Computed values

formula & symmetry & case & functional & remark & result & lab value \\
\hline
trigonal S$_{3}$SeZr$_{2}$ & No. 156 & - & LDA (VWN) & - & harmonic average of the effective mass of holes over crystal directions 0.286 m0 & - \\
La$_{2}$O$_{7}$Zr$_{2}$ pyrochlore & - & - & RPBE & doubtful & harmonic average of the effective mass of holes over crystal directions 0.819 m0 & - \\
monoclinic N$_{3}$Na & No. 12 & 1.5 GPa & GLLB-SC & - & harmonic average of the effective mass of holes over crystal directions 2.618 m0 & - \\
orthorhombic Mg$_{3}$O$_{4}$Zn & No. 65 & uniaxial strain ∥ [010]: -0.8% & LAK & doubtful & harmonic average of the effective mass of holes over crystal directions 1.605 m0 & - \\
Cs6ZnSnS6 & Cm & - & DFT (PBEsol) & doubtful & harmonic average of the effective mass of holes over crystal directions 5.958 m0 & - \\
RbScSiO4 & P63 & - & DFT (PBE) & doubtful & harmonic average of the effective mass of holes over crystal directions 2.708 m0 & - \\
trigonal Au$_{3}$RbSe$_{2}$ & No. 164 & - & DFT (PBE) & - & harmonic average of the effective mass of holes over crystal directions 0.370 m0 & - \\
trigonal MgO$_{2}$Zn & No. 156 & uniaxial strain ∥ [0001]: +2% & DFT (PBE) & - & harmonic average of the effective mass of holes over crystal directions 0.942 m0 & - \\
TaNbV2O10 & Pm & - & DFT (PBE) & - & harmonic average of the effective mass of holes over crystal directions 2.693 m0 & - \\
Li3AlH6 & R-3 & +3% uniaxial strain along [0001] & PBE+D3(BJ) & - & harmonic average of the effective mass of holes over crystal directions 0.996 m0 & - \\
rhombohedral InO$_{3}$Y & No. 155 & - & DFT (r2SCAN) & doubtful & harmonic average of the effective mass of holes over crystal directions 2.558 m0 & - \\
orthorhombic Al$_{2}$GaN$_{6}$Sc$_{3}$ & No. 38 & -2.4% biaxial strain parallel to (100) & DFT (PBEsol) & - & harmonic average of the effective mass of holes over crystal directions 0.400 m0; strain energy E$_{s}$ 17.54 meV per atom; average in-plane normal stress (+ tensile, − compressive) -10.31 GPa & - \\
GeSb2STe3 & - & sheet, -1.5% uniaxial strain in its plane, at right angles to a shortest lattice vector & GLLB-SC & doubtful: the k-points may have missed a band edge, or a crossing of bands & harmonic average of the effective mass of holes over crystal directions 0.240 m0 & - \\
orthorhombic Ge$_{2}$SSe & No. 31 & - & DFT (LDA) & - & harmonic average of the effective mass of holes over crystal directions 0.307 m0; G$_{Hill}$ 28.22 GPa; isotropic Young's modulus in the Voigt–Reuss–Hill (VRH) scheme 68.96 GPa; VRH Poisson's ratio 0.222 & - \\
α-H$_{2}$NNa & - & uniaxial strain ∥ [001]: +3% & mBJ & doubtful & harmonic average of the effective mass of holes over crystal directions 4.427 m0 & - \\
Ga2AlSbAs2 & Cm & +2% biaxial strain in the (001) plane, other dimensions held & SCAN & - & harmonic average of the effective mass of holes over crystal directions 0.092 m0 & - \\
orthorhombic O$_{3}$Pb$_{2}$SSr$_{2}$ & No. 42 & - & rev-vdW-DF2 & - & harmonic average of the effective mass of holes over crystal directions 0.312 m0 & - \\
orthorhombic O$_{8}$Si$_{2}$SnTi & No. 47 & - & DFT (PBE) & - & harmonic average of the effective mass of holes over crystal directions 1.650 m0; G$_{Hill}$ 117.2 GPa; isotropic Young's modulus in the Voigt–Reuss–Hill (VRH) scheme 297.0 GPa; highest Γ-point phonon frequency of the simulation cell 855.8 cm^-1; energy relative to the Immm ordering 6.331 meV per atom & - \\
high quartz (O$_{2}$Si) & - & +2% biaxial strain parallel to (10-10) & DFT (r2SCAN) & doubtful & harmonic average of the effective mass of holes over crystal directions 2.705 m0 & - \\
SrCaTi2O6 & P4mm & +3.6% biaxial strain in the (001) plane & DFT (r2SCAN) & doubtful & harmonic average of the effective mass of holes over crystal directions 1.247 m0 & - \\
Na3Li2F5 & R-3m & +3% uniaxial strain along [0001] & DFT (PBEsol) & doubtful & harmonic average of the effective mass of holes over crystal directions 2.671 m0 & - \\
PbGeF8 & C2/m & - & DFT (LDA) & doubtful & harmonic average of the effective mass of holes over crystal directions 6.195 m0 & - \\
rhombohedral N$_{2}$NaTa & No. 166 & at the lattice parameters of CuTaN$_{2}$ & LDA+U & - & harmonic average of the effective mass of holes over crystal directions 0.858 m0 & - \\
tetragonal HfO$_{6}$Pb$_{2}$Ti & No. 99 & +1.5% (100) biaxial strain, out-of-plane dimension fixed & PBEsol+U & - & harmonic average of the effective mass of holes over crystal directions 0.556 m0; strain energy E$_{s}$ 5.085 meV per atom; average in-plane normal stress (+ tensile, − compressive) 3.861 GPa & - \\
trigonal O$_{2}$Ti & No. 154 & +2.4% (0001) biaxial strain, out-of-plane dimension fixed & DFT (PBEsol) & doubtful & harmonic average of the effective mass of holes over crystal directions 1.668 m0 & unstrained O2Ti (anatase, I41/amd): hole mass = 0.8 m_e \\
tetragonal NaNbO$_{2}$S & No. 123 & - & SCAN & doubtful & harmonic average of the effective mass of holes over crystal directions 0.481 m0 & - \\
monoclinic Cd$_{2}$O$_{4}$S & No. 13 & - & DFT (PBE) & - & harmonic average of the effective mass of holes over crystal directions 0.599 m0 & - \\
tetragonal Mg$_{5}$S$_{4}$Te & No. 119 & - & vdW-DF-cx & - & harmonic average of the effective mass of holes over crystal directions 0.620 m0 & - \\
monoclinic Cd$_{3}$HgTe$_{4}$ & No. 6 & uniaxial strain ∥ [010]: -1.5% & DFT (PBE) & doubtful: the gap is so narrow that the bands may be inverted & harmonic average of the effective mass of holes over crystal directions 0.071 m0 & - \\
trigonal C$_{2}$SiTi & No. 156 & +3% biaxial strain parallel to (0001) & DFT (PBE) & - & harmonic average of the effective mass of holes over crystal directions 5.122 m0 & - \\
monoclinic In$_{2}$Lu$_{3}$N$_{5}$ & No. 12 & - & DFT (LDA) & doubtful & harmonic average of the effective mass of holes over crystal directions 0.837 m0 & - \\
NbReS$_{6}$W & - & 2D sheet, both in-plane lattice constants changed by +2.4% & GLLB-SC & - & harmonic average of the effective mass of holes over crystal directions 2.217 m0 & - \\